| formula | symmetry | system | functional | workfunction [eV] |
|---|---|---|---|---|
| Zr3RhGa5 | P-62m | (10-10) surface, 17.2 Å film | DFT (PBEsol) | 3.63 |
| MgScCu2 | - | (10-10)-oriented film, about 11 Å thick (on the ordered crystal's own axes), with Au for the outermost Cu | SCAN+rVV10 | 4.18 |
| CaIrSn | - | (100)-oriented film, about 11 Å thick (on the ordered crystal's own axes) | rVV10 | 3.61 |
| BaPd2Ga | R-3m | (11-20) surface, 13.1 Å film | DFT (PBEsol) | 3.27 |
| Pd5Ni (10-10) surface | R32 | 8.1 Å film | vdW-DF2 | 4.88 |
| MoPAs (010) surface | Cmc2_1 | 11.5 Å film | DFT (PBEsol) | 4.79 |
| MgRu2Sn2 | P4/mbm | (100) surface, 11.2 Å film | HSE06 hybrid DFT | 4.42 |
| barium silicide (BaSi2) | C2/m | (010)-oriented surface, 4.2 Å film | MS1 | 3.70 |
| VMo4 (001) surface | C2/m | 10.7 Å film | HSE03 | 3.88 |
| ScZr2Co | Pnma | (100) surface, 9.2 Å film | r2SCAN meta-GGA | 3.50 |
| TaW2Mo (110) surface | Fm-3m | 9.0 Å film | HSE06 hybrid DFT | 4.75 |
| CoPt3Ni3 (010) surface | Imm2 | 9.0 Å film | r2SCAN meta-GGA | 5.05 |
| Sc2ZnN (110) surface | Cmcm | 9.3 Å film | HSE12s | 2.77 |
| NiAgSe3 | - | (010)-oriented film, about 12 Å thick (on the ordered crystal's own axes), with S for the outermost Se | DFT (PBEsol) | 5.28 |
| ZrReS4 | C2/m | two-dimensional (2D) nanosheet, 3 layers | DFT-LDA | 5.86 |
| ordered Zr0.5Ti0.5C (11-20) surface | R-3m | 6.4 Å film | r2SCAN+rVV10 | 3.40 |